Calculated properties

RPBE//rev-vdW-DF2 run on Ru(C6H6)(chd)* to Ru(cyclo[CCHCHCHCHCH])(chd)* + H* conversion on the (10-15) surface of ruthenium precovered with 5.9 CO per nm², 1.69 nm² cell, chd: 1,3-cyclohexadiene (remark: an adsorbate's ring lies on the surface, and has nearly left its metal) finished: activation barrier from the adsorbed reactant = 0.57 eV
RPBE//rev-vdW-DF2 run on C2H4 adsorbed on Al/Rh-terminated RhAl(110) precovered with 4.0 Al(CH3) per nm², 1.01 nm² cell (remark: the same calculation in rev-vdW-DF2 missed its lab check on clean surfaces; the layer rearranges into a lower form than its reference) finished: adsorption energy (negative if bound) = -0.18 eV, change in adsorption energy from the clean surface (positive if weaker) = 0.28 eV